Computed values

[PBEsol] (010)-oriented Ni1 Pt5 surface (space group Cmmm, #65), film thickness 11.6 Å: magnetization M = 0.24 Bohr magnetons per atom
[SOGGA] Co1 F2 O6 S2 (space group P-3, #147), nanosheet, layer count 1: magnetization M = 0.27 Bohr magnetons per atom
[PBEsol] (11-20)-oriented Cu1 Ni2 Ru1 surface (space group R3m, #160), film thickness 3.8 Å (remark: doubtful): magnetization M = 0.35 Bohr magnetons per atom
[HSE06] Mn2 Ni1 Pt6 (space group Fmmm, #69) (remark: not the ground state): magnetization M = 1.20 Bohr magnetons per atom
[PBEsol+U] (10-10)-oriented F6 Ge1 K2 Mn1 surface (space group R-3, #148), film thickness 7.0 Å: magnetization M = 0.50 Bohr magnetons per atom
[LDA] S4 V3 (space group C2/m, #12): magnetization M = 0.27 Bohr magnetons per atom
[r²SCAN] Ce2Pd2In (space group P4/mbm) (remark: doubtful): magnetization M = 0.33 Bohr magnetons per atom
[r²SCAN] Ni: magnetization M = 0.72 Bohr magnetons per atom; vs expt.: saturation moment per atom = 0.6 μB (bulk value)
[PBEsol] Co2Pt (space group I41/amd), (001) surface, 11.0 Å film: magnetization M = 1.36 Bohr magnetons per atom
[r²SCAN] (0001)-oriented hcp Co surface (space group P63/mmc, #194), film thickness 13.9 Å: magnetization M = 1.80 Bohr magnetons per atom
[PBEsol] EuTiO3Cl, (100) film, about 9 Å thick, with Se for the outermost O: magnetization M = 1.00 Bohr magnetons per atom
[PBEsol] Cr2 Mg2 O7, (110) thin film, ~15 Å thick, indexed on the ordered crystal's axes, outermost O replaced by Se: magnetization M = 0.30 Bohr magnetons per atom
[PBEsol] Ir1 Ni1 O4, (010) thin film, ~12 Å thick ({110} of the parent tetragonal lattice), outermost O replaced by N (remark: doubtful): magnetization M = 0.20 Bohr magnetons per atom
[HSE12] MnNi2Al3 (space group P4/mmm), (110) surface, 5.9 Å film: magnetization M = 0.63 Bohr magnetons per atom
[HISS] Co1 Ni3 Pt3 (space group Imm2, #44): magnetization M = 0.86 Bohr magnetons per atom
[r²SCAN+rVV10] CrZn4 (space group I4/m): magnetization M = 0.76 Bohr magnetons per atom